[GAM] monoclinic BiSbAs₂Se₂ (C2/m, #12) (remark: doubtful: it includes the strain energy of another functional's geometry): enthalpy of mixing ΔH_mix from the C2/m end members BiAsSe and SbAsSe = -1.680 meV per atom